Crystal & Method & Result \\
\hline
adatom of Se on free-standing puckered monolayer GeSe & rev-vdW-DF2 & stable charge state at midgap Fermi level 0.00 e \\
SiF$_{2}$CH$_{3}$* on the Ni-terminated δ-Ni$_{2}$Si(100) surface (axes b < a < c) & rev-vdW-DF2 & shortest C–Ni bond length between adsorbate and surface 2.30 Å; shortest Si–Ni bond length between adsorbate and surface 2.25 Å; max. C-H bond length (adsorbate) 1.13 Å; adsorbate C–Si bond length 1.91 Å; adsorbate Si–F bond length 1.62 Å \\